DFT results

## BOC(CH$_{3}$)(CHC(CH$_{3}$)(O))(ads) on Cu(111)
rev-vdW-DF2 results
nearest-neighbour B_ads–Cu_surf distance: 2.03 Å
nearest-neighbour O_ads–Cu_surf distance: 2.17 Å
B–O bond length in the adsorbate: 1.35 Å
maximum O–C bond distance in the adsorbate: 1.37 Å
longest C-C bond length in the adsorbate: 1.50 Å